Calculated properties

Formula, Symmetry, System, Method, Remark, Result
wurtzite GaN, P63mc, "B on Ga's site next to Mn on Ga's site, charge +1, spin 3/2, about C1 symmetry, nucleus: Ga with 4 N at 1.93 to 2.01 Å, 3.24 Å from the atom with the most spin", DFT-HSE06, the isotropic part lacks core polarization, isotropic ⁶⁹Ga hyperfine coupling a 21.6 MHz; axial ⁶⁹Ga hyperfine coupling b (A∥ = a + 2b) 1.50 MHz
2H-AlN, -, "native aluminum interstitial, spin state with total moment 0 μB for defect charge +3 and 1 μB for defect charge +2, metastable form of the defect at charge +2", DFT-r2SCAN, one charge is never the lowest (negative U); such energies were too low in their lab check, vertical photoionization energy (electron release from charge +2) 3.43 eV; vertical emission energy if radiative (hole capture at charge +2) 1.47 eV
"fluorinated bixbyite Y2O3(111), with 9.3 F per nm²", -, "etch step *YF3 + *O + HF(g) + HF(g) → *YF3-F + *O-H + HF(g) (HF splitting its H-F bond over YF3 and O, with a second HF as the proton's relay), 1.94 nm² cell", RPBE//r²SCAN+rVV10, "not checked against measurements; the surface has many forms, and lower ones may exist", "co-adsorption energy of both molecules before reaction (negative if bound) -0.82 eV; reaction energy (from the separated reactants to the separated products) 0.74 eV; reaction energy (from the separated reactants to the adsorbed products, before desorption) 0.07 eV"
zinc-blende GaP, -, "complex formed by a hydrogen interstitial and silicon on the gallium site, charge +1, spin 1/2, about C3v symmetry, nucleus: Si with 1 H at 1.63 Å and 3 P at 2.24 Å, part of the defect, 3.25 Å from the atom with the most spin", r²SCAN on HSE06 geometries, this charge is never the stable one; the isotropic part lacks core polarization, isotropic ²⁹Si hyperfine coupling a -313 MHz; axial ²⁹Si hyperfine coupling b (A∥ = a + 2b) -41.8 MHz
Mg_5 cluster adsorbed on Ta(110), -, lowest in energy among the flat-lying isomers, r²SCAN+rVV10, -, shortest Mg-Mg distance within the cluster 3.10 Å; shortest distance to a surface Ta atom 2.87 Å; net Bader charge on the cluster 4.64 e; net Hirshfeld spin moment on the cluster 0.0 μB; adhesion energy against the free cluster frozen in this shape (positive if bound) 10.24 eV
TaAs, I41md, "free-standing 0.59 nm thick (001) film, 4 atomic layers, unlike faces with the top one Ta-terminated, with 8.4 N atoms/nm² adsorbed in an ordered layer on the top face, 300 K, current along the less conductive in-plane <100> axis", RPBE on rescaled r²SCAN geometries, not checked against measurements, ballistic conductance per width (Fermi level shifted by -0.2 eV) 4.49 G₀/nm; ballistic conductance per width (Fermi level shifted by -0.1 eV) 5.54 G₀/nm; ballistic conductance per width (Fermi level shifted by +0.1 eV) 3.58 G₀/nm; ballistic conductance per width (Fermi level shifted by +0.2 eV) 2.77 G₀/nm
the reaction HfCp2NCl* → HfCp2Cl* + N* on Hf/N-terminated HfN(100), -, -, optB88-vdW//rev-vdW-DF2, "the same calculation in rev-vdW-DF2 missed its lab check; only an estimate, as no saddle converged", activation barrier from the adsorbed reactant 2.54 eV
HCOOH adsorbate on Si(111) with a complete Si–Cl termination layer, -, "molecular adsorption, coverage 0.87 nm⁻²", rev-vdW-DF2//r²SCAN+rVV10, not checked against measurements, adsorption energy (negative if bound) -0.18 eV
OH-terminated amorphous Ta₂O₅ (4.7 OH nm⁻²), -, "surface O atom (bonded to 2 Ta, and to Ta of the adsorbate; 2.0 Å below the adsorbate-free surface's top heavy atom) beside the adsorbed product of the step O-H* + O-TaCl4* → (O)2TaCl3* + HCl (earlier: TaCl5 binds at O-H and loses Cl as HCl), coverage 0.79 × 10¹⁴ cm⁻²", r²SCAN on r²SCAN+rVV10 geometries, "one small patch, and a learned potential made the glass; the surface is metastable, as it has a lower form; the product may have lower forms", "Bader charge of O (ground state) -1.24 e; Bader charge of O (with the core hole, counting its charge) -0.78 e"
θ-Al₂O₃, C2/m, "complex formed by silicon on the aluminum site and nitrogen on the oxygen site, most stable configuration of each charge state", DD-r²SCAN, the supercell may bias an open shell's anisotropy; not checked against measurements, "lowest principal value of the elastic dipole (positive if it expands the crystal) (charge +1, Fermi level at the valence band top) -4.3 eV; middle principal value of the elastic dipole (positive if it expands the crystal) (charge +1, Fermi level at the valence band top) 2.3 eV; highest principal value of the elastic dipole (positive if it expands the crystal) (charge +1, Fermi level at the valence band top) 2.7 eV"
rhombohedral LaAlO₃, R3̄c, "complex formed by strontium on the lanthanum site and strontium on the lanthanum site, most stable configuration of each charge state", DFT-r2SCAN, "rough, as the host's stress is far from linear; depends on the cell's size; not checked against measurements", lowest principal value of the elastic dipole (positive if it expands the crystal) (charge 0) -5.5 eV; middle principal value of the elastic dipole (positive if it expands the crystal) (charge 0) 9.6 eV; highest principal value of the elastic dipole (positive if it expands the crystal) (charge 0) 15.7 eV
Si2CN4, Aea2, Cd on C's site, DFT-HSE06, a charge may not be stable; a further charge may be stable; the carriers may be the host's own, highest stable charge 4 e
zircon-type ZrSiO₄, -, "complex formed by yttrium on the zirconium site and phosphorus on the silicon site, charge +1, spin 1/2, about Cs symmetry, nucleus: P with 4 O at 1.53 to 1.54 Å, part of the defect, 5.29 Å from the atom with the most spin", PBEsol on HSE06 geometries, the isotropic part lacks core polarization; in a test radical the isotropic part was over 25% off the all-electron value, isotropic ³¹P hyperfine coupling a -0.23 MHz; axial ³¹P hyperfine coupling b (A∥ = a + 2b) 0.09 MHz
monoclinic HfO2, P21/c, "Si on Hf's site next to interstitial H, net spin 0 μB at charge +1 and 1 μB at charge 0", DD-r²SCAN, one charge is never the lowest (negative U), transition level above valence band (+1/0) 4.95 eV; transition level below conduction band (+1/0) 1.63 eV
α-quartz SiO₂(101̄0) with 7.6 vicinal ≡Si-OH per nm², -, "C atom (in C2H8N, which has no bond to the surface; bonded to 3 H and N; one of 2 alike) of reacted HNMe2 (turned into C2H8N (with H from the slab, with no bond to the surface)), coverage 0.76 × 10¹⁴ cm⁻²", HSE06 ΔSCF on r²SCAN+rVV10 geometries, not checked against measurements; other products may be lower, core-level C 1s binding-energy shift (relative to C bonded to 3 H and N in gaseous HNMe2) 1.23 eV
surface reaction BF₃_ads → BF₂_ads + F_ads on single-crystal Rh(100), -, -, r²SCAN+rVV10//rev-vdW-DF2, the same calculation in rev-vdW-DF2 missed its lab check, activation barrier from the adsorbed reactant 0.57 eV; energy of the transition state relative to the gas-phase reactant 0.25 eV